TlAlO2(OH)2 (Pc)
functional: r2SCAN+rVV10
shear modulus: 39 GPa
Young's modulus: 103 GPa

Mg15TiV4O20 (P-1)
functional: r2SCAN+U
shear modulus: 125 GPa
Young's modulus: 301 GPa